Simulation summary

When Sc5Hf3N8 (space group R-3m, #166) is calculated with derived from the Boltzmann equation for a metal (on r2SCAN's electron-phonon coupling, with PBEsol's spin-orbit correction), the product of density and phonon-limited resistivity at 300 K is 81.0 μΩ cm g/cm³. When Ti4TaC4 (space group C2/m) (spin-orbit: if heavy) is calculated with derived from the Boltzmann equation for a metal (on r2SCAN's electron-phonon coupling, with PBEsol's spin-orbit correction), the product of density and phonon-limited resistivity at 300 K is 144.1 μΩ cm g/cm³. When InTe (space group Fm-3m, #225) is calculated with derived from the Boltzmann equation for a metal (on r2SCAN's electron-phonon coupling, with PBEsol's spin-orbit correction), the product of density and phonon-limited resistivity at 300 K is 166.6 μΩ cm g/cm³. When In4As3Te (space group I-42m, #121) is calculated with derived from the Boltzmann equation for a metal (on r2SCAN's electron-phonon coupling, with PBEsol's spin-orbit correction), the product of density and phonon-limited resistivity at 300 K is 227.9 μΩ cm g/cm³.